Computed values

F-terminated amorphous HfO₂ (6.7 F nm⁻²), Zn atom (bonded to 2 C, and to Hf of the surface) of intact adsorbed ZnEt2, coverage 0.84 per nm²; r2SCAN+rVV10 (remark: one small patch, and a learned potential made the glass; the surface is metastable, as it has a lower form; a bond of the surface opens); shortest Zn–C bond length 1.95 Å; Zn-C bond length (max) 2.00 Å; length of the Zn-Hf bond to the substrate 2.94 Å; Δz above the uppermost heavy atom of the adsorbate-free surface -0.9 Å